Computed values

DFT-PBEsol run on TiNi8 [I4/mmm, #139], (100)-oriented surface, 11.1-Å-thick slab finished: magnetization M = 0.31 Bohr magnetons per atom
r2SCAN+SOC run on Mg4Au2In [R-3m], (10-11) surface, 11.9 Å film finished: work function Φ = 3.77 eV
DFT-PBEsol run on FeCo4Pt [P6/mmm, #191] finished: speed of sound (shear waves, polycrystal) = 2.775 km/s, Debye temperature ΘD from the average sound velocity = 410.2 K
WC run on Y3SeS2 [P-3m1], neutral Y vacancy (next to 3 S and 3 Se), 24-atom cell, from the pure elements (remark: doubtful: it includes the strain energy of another functional's geometry) finished: defect formation enthalpy ΔHf = 1.23 eV